First-principles data

Crystal; Symmetry; Functional; Specific heat capacity at constant volume cV (T = 298 K) [J g⁻¹ K⁻¹]
Ni(BF4)F; No. 15; r²SCAN+U; 0.759
Li10PbSi2O10; No. 12; r²SCAN; 0.810